Computed values

* CuHgBe2GaTe5 (space group P21): hybrid DFT (HSE06) calculated direct band gap 1.66 eV, calculated band gap including spin-orbit coupling 1.40 eV